First-principles data

## 4H-SiC, phosphorus–vacancy complex (P(C)–V(C)), 4H structure, charge state -1, at the carbon site coordinated by 4 silicon atoms at 1.88 to 1.90 Å
DFT (r2SCAN) results
Bader charge of Si (one atom 2.1 Å from the defect's centre): 2.66 e
Bader charge of Si (mean over 2 atoms 2.2 Å from the defect's centre): 2.65 e
Bader charge of Si (one atom 2.3 Å from the defect's centre): 1.50 e
Bader charge of C (mean over 2 atoms 3.0 Å from the defect's centre): -2.59 e
Bader charge of C (mean over 2 atoms 3.1 Å from the defect's centre): -2.75 e
Bader charge of C (mean over 5 atoms 3.2 Å from the defect's centre): -2.73 e

## beta-Si3N4, oxygen–oxygen complex (O(N)–O(i)), q = -1, N site (3 × Si, 1.73 Å)
DFT (r2SCAN) results
Bader charge of Si (one atom 3.8 Å from the defect's centre): 3.10 e
Bader charge of N (mean over 3 atoms 4.6 Å from the defect's centre): -2.30 e
Bader charge of N (mean over 2 atoms 4.7 Å from the defect's centre): -2.32 e
Bader charge of N (one atom 5.0 Å from the defect's centre): -2.32 e
Bader charge of N (one atom 5.5 Å from the defect's centre): -2.26 e

## α-cristobalite SiO2(101) with 4.9 single silanols per nm², Si atom (in C4H12NO3Si; bonded to N and 2 C, and to O of the surface) of the adsorbed product of the step O-SiMe2(NMe2)* + O3 → O-SiMe(NMe2)(CH2-OOOH)* (earlier: SiMe2(NMe2)2 binds at O-H and loses NMe2 as HNMe2), coverage 0.61 per nm²
r2SCAN on r2SCAN+rVV10 geometries results
remark: the product may have lower forms
Bader charge of Si (ground state): 2.98 e
Bader charge of Si (with the core hole, counting its charge): 2.49 e
adsorbate's gain of Bader electrons with the core hole (which overstates the charge transfer): 0.21

## H–Si(111) (one Si–H bond per top-layer atom), surface Si atom (bonded to 4 Si, and to Ru of the adsorbate; 0.8 Å below the adsorbate-free surface's top heavy atom) beside reacted RuO4 (split into Ru (on Si), 2 × OH (with H from the slab, on Si) and 2 × O (on Si)), adsorbed at a surface density of 0.87 × 10¹⁴ per cm²
r2SCAN on r2SCAN+rVV10 geometries results
remark: other products may be lower
Bader charge of Si (ground state): 0.85 e
Bader charge of Si (with the core hole, counting its charge): -1.59 e

## amorphous SiO2 layer between (001)-oriented TaN electrodes with an additional 4.0 oxygen atoms per square nanometre, Si atom (bonded to 4 O at 1.59 to 1.67 Å; 5.4 Å into the amorphous SiO2 from the electrode's outer plane) in a stack
DFT (r2SCAN) results
remark: one small model of the interface
Bader charge of Si (ground state): 3.32 e
gain of electrons on the atom with a core hole (in the bands within about 1 eV of the Fermi level): 0.02

## amorphous HfO2 with 6.7 OH per nm², Si atom (bonded to N and 3 C) of intact adsorbed trimethyl(pyrrolidino)silane, coverage 0.84 per nm²
r2SCAN on r2SCAN+rVV10 geometries results
remark: one small patch, and a learned potential made the glass
Bader charge of Si (ground state): 2.84 e
Bader charge of Si (with the core hole, counting its charge): 2.07 e
adsorbate's gain of Bader electrons with the core hole (which overstates the charge transfer): 0.09